First-principles data

Task: estimate the HSE06//r²SCAN+rVV10 result for the removal of one surface atom as SiI2(g) on silicon (100) surface, initially bare with p(2×2) buckled dimers, with 1.7 × 10¹⁴ I atoms/cm² adsorbed (periodic surface cell, 1.18 nm² in area) (remark: not checked against measurements; an upper bound).
Answer: E$_{rem}$, lowest value among the sites found, any ligands sourced from the surface 5.44 eV

Task: estimate the DFT (PBEsol) result for the band of the antisymmetric Si-Cl stretch of Cl bonded to Hf and Si (mixed with the antisymmetric Hf-O stretch of O bonded to three Hf and Si; antisymmetric Hf-O stretch of OH bonded to two Hf; one mode per cell) at the reacting site after the step O-H* + SiCl4 → O-SiCl3* + HCl on hydroxylated m-HfO$_{2}$($\bar{1}$11) (2.3 terminal OH and 2.3 μ-OH per nm²) (computational cell 1.3 nm² in area) (remark: not checked against measurements; the product may have lower forms; less sure, as it couples to atoms that were held; rough, from few k-points).
Answer: sum of the two in-plane components of the infrared intensity per cell 19 km/mol

Task: estimate the r²SCAN + T-matrix and Boltzmann transport result for substitutional yttrium on the gallium site in rhombohedral IGZO (ZnInGaO$_{4}$) (R3m) (ordered structure, neutral charge state, defect concentration 1×10²⁰ cm⁻³) (remark: this method missed its lab check; the real, disordered material conducts heat much less well).
Answer: κ$_{ph}$(300 K) along c 16.3 W/m·K

Task: estimate the HSE06 hybrid DFT result for substitutional phosphorus on the nitrogen site next to substitutional iron on the gallium site in gallium mononitride (GaN) (charge 0, spin 5/2, about C3v symmetry, nucleus: Ga with 4 N at 1.94 to 1.96 Å, 3.22 Å from the atom with the most spin, mean of 6 alike) (remark: the isotropic part lacks core polarization).
Answer: ⁶⁹Ga isotropic hyperfine coupling 7.41 MHz and ⁶⁹Ga anisotropic hyperfine parameter b (A∥ = a + 2b) 0.97 MHz

Q: What does r²SCAN on HSE06 geometries give for substitutional zinc on the lanthanum site in hexagonal lanthanum sesquioxide (charge +2, spin 3/2, about C3v symmetry, nucleus: Zn with 4 O at 2.00 to 2.06 Å, part of the defect, 3.36 Å from the atom with the most spin) (remark: a lower, rearranged state exists; the ground state is unsure; the isotropic part lacks core polarization)?
A: The isotropic hyperfine coupling constant of ⁶⁷Zn is -2.10 MHz and the ⁶⁷Zn anisotropic hyperfine constant b (A∥ = a + 2b) is 0.06 MHz.

Q: What does r2SCAN meta-GGA give for substitutional nitrogen on the oxygen site in corundum (aluminum(III) oxide) (total magnetization (μB): 1 for q = 0, 0 for q = -1) (remark: such energies were too low in their lab check)?
A: The vertical emission energy for recombination of a conduction band electron with the defect in charge state 0 is 3.46 eV, the E$_{opt}$ (vertical), electron photoionization to the conduction band from charge -1 is 6.32 eV, the vertical emission energy for radiative hole capture at charge state -1 is 0.83 eV and the Franck-Condon photoionization energy for hole release from charge 0 is 3.69 eV.

Q: What does rev-vdW-DF2 with HSE06 band edges give for substitutional potassium on the zinc site in inverse spinel dizinc stannate (P4$_{1}$22) (at the 4c position, 4 × O at ⟨d⟩ = 1.99 Å, Δμ = 0 for every species exchanged, relative to its elemental phase) (remark: not converged with the cell's size; not checked against measurements)?
A: The formation energy for E$_{F}$ in the middle of the band gap is 2.39 eV and the q minimizing the formation energy E$_{f}$(q) at E$_{F}$ = E$_{g}$/2 above the VBM is -1 e.

Q: What does PBE0-D3(BJ)//ωB97X-D3(BJ) give for the gas-phase ion-pair formation e⁻ + ScCl3(PMe3) → ScCl3⁻ + PMe3⁺ + e⁻ (remark: not checked against measurements)?
A: The thermodynamic energy threshold E$_{thr}$ at 0 K is 7.38 eV.